Calculated properties

Compound & System & Functional & Remark & Result \\
\hline
clean (0001) facet of Ru & reaction HfCp(NMe2)3 → C11H22HfN3* + H* (by C-H scission; HfCp(NMe2)3 = (cyclopentadienyl)tris(dimethylamido)hafnium) at a full inhibitor layer of benzaldehyde (bound by benzaldehyde → C7H5O* + ½ H2; 2.5 per nm²), less one molecule per cell,, 1.57 nm² cell & rev-vdW-DF2//r2SCAN+rVV10 & not checked against measurements; an unconfirmed saddle & transition-state energy (relative to the separated reactants) -0.25 eV; activation barrier (from the adsorbed state) 0.73 eV; shift of the transition-state energy by the inhibitor (inhibited less uninhibited surface, each at its best site) 2.08 eV \\
amorphous SiO$_2$ with 4.1×10¹⁴ OH/cm² & reaction O-[C3H9Si]* + Ru(EtCp)(dmpd) → O-Ru(EtCp)* + [C3H9Si]dmpd (Ru(EtCp)(dmpd) = (2,4-dimethylpentadienyl)(ethylcyclopentadienyl)ruthenium) at a full inhibitor layer of (dimethylamino)trimethylsilane (bound by SiMe3(NMe2) + H* → SiC3H9* + C2H7N; 2.8 per nm²), 1.45 nm² cell & ωB97M-V//r2SCAN+rVV10 & not checked against measurements; from a constrained structure, not a true saddle; one patch of a glass that a learned potential made; the slab has a lower form & transition-state energy (relative to the separated reactants) 3.34 eV; activation barrier (from the adsorbed state) 4.08 eV \\
NH$_2$/NH-terminated amorphous Si$_3$N$_4$ (4.3 NH$_2$/nm², 4.3 NH/nm²) & reaction [C5H7O2]* + Mo(cht)(CO)3 → [C5H7O2]Mo(cht)(CO)2* + CO (Mo(cht)(CO)3 = tricarbonyl(cycloheptatriene)molybdenum) at a full inhibitor layer of acetylacetone (enol) (bound by Hacac + NH2* → C5H7O2* + NH3; 3.4 per nm²), less one molecule per cell,, 1.16 nm² cell & ωB97M-V//r2SCAN+rVV10 & not checked against measurements; an unconfirmed saddle; its edge-sharing tetrahedra may be unusually reactive; one patch of a glass that a learned potential made; the slab has a lower form & transition-state energy (relative to the separated reactants) 0.86 eV; activation barrier (from the adsorbed state) 1.72 eV \\
amorphous HfO$_2$ with 6.7×10¹⁴ OH/cm² & reaction MoCl5 → MoCl4* + Cl* at a full inhibitor layer of ethanol (bound by EtOH + OH* → C2H5O* + H2O; 5.9 per nm²), less one molecule per cell,, 1.19 nm² cell & rev-vdW-DF2//r2SCAN+rVV10 & not checked against measurements; one patch of a glass that a learned potential made & transition-state energy (relative to the separated reactants) 1.22 eV; shift of the transition-state energy by the inhibitor (inhibited less uninhibited surface, each at its best site) 3.38 eV \\